{"formula": "m-zirconium oxide", "case": "N incorporated on the O sublattice, S = 1/2 center of charge 0 and roughly C1 symmetry, on the O site coordinated by 3 Zr at 2.09 Å on average", "xc": "DD-PBE0 on HSE06 geometries", "remark": "this charge is never the stable one", "net spin magnetization summed over all N sites [electrons]": 0.84, "net spin magnetization summed over all O sites [electrons]": 0.16, "net spin magnetization summed over all Zr sites [electrons]": 0.00}
{"formula": "cubic yttrium(III) oxide", "sg": "Ia-3", "case": "N incorporated on the O sublattice, Q = +3, S = 1, ~C1", "xc": "PBEsol on HSE06 geometries", "remark": "this charge is never the stable one", "net spin magnetization summed over all N sites [electrons]": 1.19, "net spin magnetization summed over all O sites [electrons]": 0.73, "net spin magnetization summed over all Y sites [electrons]": 0.08}